{"formula": "orthorhombic HfZr2Co3Zn3In3", "sg": "No. 44", "xc": "optB88-vdW", "E_f [eV/atom]": -0.18}
{"formula": "Ga2BiSbS4", "sg": "P2", "xc": "DFT (PBEsol)", "E_f [eV/atom]": -0.45}
{"formula": "tetragonal MgHg4S5", "sg": "No. 119", "xc": "MS-B86bl", "remark": "doubtful: it includes the strain energy of another functional's geometry", "E_f [eV/atom]": -0.34}
{"formula": "orthorhombic InGaB2P4", "sg": "No. 38", "xc": "AM05", "E_f [eV/atom]": -0.05}
{"formula": "LaIr2In2", "sg": "I4/mmm", "xc": "DFT (PBEsol)", "E_f [eV/atom]": -0.23}
{"formula": "cubic PdC2", "sg": "No. 205", "xc": "SCAN+rVV10", "E_f [eV/atom]": 1.08}
{"formula": "ZrIn2Al", "sg": "I4/mmm", "xc": "SCAN+rVV10", "E_f [eV/atom]": -0.41}
{"formula": "NaLuAs2O6", "sg": "R3", "xc": "DFT (r2SCAN)", "E_f [eV/atom]": -1.97}
{"formula": "tetragonal RbAg3Mg4Sb4", "sg": "No. 107", "xc": "MS-B86bl", "E_f [eV/atom]": -0.20}
{"formula": "CsKNa2Te2", "sg": "P4mm", "xc": "rSCAN", "remark": "doubtful: it includes the strain energy of another functional's geometry", "E_f [eV/atom]": -1.17}
{"formula": "orthorhombic Mg2Sc3TiC2Sn2", "sg": "No. 69", "xc": "DFT (r2SCAN)", "E_f [eV/atom]": -0.64}
{"formula": "tetragonal LaRh2GaGe", "sg": "No. 107", "xc": "PET-OMAD-S (machine-learned potential)", "E_f [eV/atom]": -0.88}
{"formula": "Rb2NaAuO", "sg": "P4/mmm", "xc": "PBEsol+D3", "E_f [eV/atom]": -0.70}
{"formula": "monoclinic Mn4ZnSSeTe3", "sg": "No. 8", "xc": "MACE-MPA-0 (machine-learned potential)", "remark": "not the ground state", "E_f [eV/atom]": -0.31}
{"formula": "monoclinic ZnPt5", "sg": "No. 12", "xc": "DFT (PBEsol)", "E_f [eV/atom]": -0.19}
{"formula": "SrMgZrPt2", "sg": "I-4m2", "xc": "r2SCAN+SOC", "E_f [eV/atom]": -0.86}